Calculated properties

ordered Bi₄Te₂.₅Se₀.₅ (space group P2/m, monoclinic) by PET-OMAD-S+D3(BJ) (machine-learned potential) → compression modulus 46 GPa
B2 AgCd, (110) surface plane, 11.7 Å thick film by LDA → electronic DOS in a window of about ±0.2 eV centered on the Fermi energy 0.372 states/eV per atom
As4 P1 (space group Cm, monoclinic), silicon dopant on an arsenic site (site 3 of 8), substituted fraction x = 1/24 by LDA → electronic DOS in a window of about ±0.4 eV centered on the Fermi energy 0.160 states/eV per atom
quartz (silica) (space group P3₂21, trigonal), (0001) surface plane, 9.1 Å thick film by HSE06@PBE → theoretical electronic band gap 5.64 eV; vs lab value: bulk SiO2 (quartz, P3121): band gap 9.0 eV (approximate)
AlGa3Sb4 (space group P-43m), Ge substituting for Sb, 25% Ge by RPBE (remark: doubtful) → net spin magnetisation per cell 0.000 Bohr magnetons, largest on-site spin moment 0.000 Bohr magnetons
Cl4 K2 Mg1 (space group I4/mmm, tetragonal), (100) surface plane, 7.4 Å thick film by HSE06@PBE → electron affinity χ 1.51 eV
Ge1 Si3 Sn2 (space group I4̄m2, tetragonal), (100) surface plane, 6.2-Å-thick slab passivated with hydrogen by PBEsol → excess energy per unit surface area vs. the bulk and free H₂ molecules 0.270 J/m2
ordered AlSb₀.₂₅As₀.₇₅ (space group P4̄3m, cubic), neutral antimony vacancy, 32-atom simulation cell, with respect to the elemental phases by r2SCAN (remark: doubtful: it includes the strain energy of another functional's geometry) → formation energy 4.22 eV
Mn1 Na1 P1 (space group P4/nmm, tetragonal), (100) surface plane, 3.8 Å thick film by PBE → magnetic moment 0.91 μB per atom
willemite-II Si3N4 (space group I-43d), neutral N vacancy, 28-atom cell, N-rich by PBE+D4 → formation energy 5.52 eV
InAl2P2As (space group P3m1), Cd substituting for In, 25% Cd by PBEsol (remark: doubtful: the moment doesn't fit the electron count, so bands are partly filled on this k-mesh) → net spin magnetisation per cell 0.555 Bohr magnetons, largest on-site spin moment 0.062 Bohr magnetons
B2 CoAl (space group Pm-3m) by PBE (remark: doubtful: it includes the strain energy of another functional's geometry) → formation energy from the elements -0.60 eV/atom; vs lab value: formation enthalpy -26.4 kcal/mol, or -0.572 eV/atom (CsCl type)